Within HSE, an unsaturated Ge bond with Ge_2Si back-bonds near the SiO₂/Si₀.₂₅Ge₀.₇₅(001) interface, Si₀.₂₅Ge₀.₇₅ being strain-free (0.5 Å into the Si0.25Ge0.75 from interface 2) (remark: one site in one model; this method failed its lab check on Si and SiC) is found to have a vertical level above valence band of Si0.25Ge0.75 (charge 0 to -1) of 0.56 eV, a relaxation energy after the vertical transition (charge 0 to -1) of 0.55 eV and a mass-weighted displacement ΔQ between the charge states (0/-1) of 4.7 amu^½ Å.